- amorphous Ba39Si35Al26 oxide: DFT (r2SCAN) (remark: a learned potential made the glass) static dielectric constant 9.78
- amorphous Ge64Nb21Ti9Bi6 oxide: r²SCAN with HSE06's shift (remark: a learned potential made the glass) theoretical Tauc gap 4.71 eV, refractive index at 633 nm 1.833
- amorphous Si57La37Y6 oxynitride with 19% N: DFT (r2SCAN) (remark: a learned potential made the glass) static dielectric constant 13.2
- amorphous Al2O3–SiO2 (43.9 mol% Al2O3, 56.1 mol% SiO2): hybrid DFT (HSE06) (remark: a learned potential made the glass) theoretical gap with tail states 5.64 eV
- amorphous HfO2–Nb2O5–Ta2O5 (77.3 mol% HfO2, 15.3 mol% Nb2O5, 7.4 mol% Ta2O5): r²SCAN with HSE06's shift (remark: a learned potential made the glass) theoretical Tauc gap 4.41 eV, refractive index at 633 nm 2.144
- amorphous In2O3–SiO2–SnO2 (36.1 mol% In2O3, 32.7 mol% SiO2, 31.3 mol% SnO2): DFT (r2SCAN) (remark: a learned potential made the glass) static dielectric constant 13.0
- amorphous Si6As28Se45S21 (at.%): DFT (r2SCAN) (remark: a learned potential made the glass) static dielectric constant 9.05
- amorphous Si49Ge20Te31: r²SCAN with HSE06's shift (remark: a learned potential made the glass; this method failed a lab check: Tauc gap, between like materials) theoretical Tauc gap 0.743 eV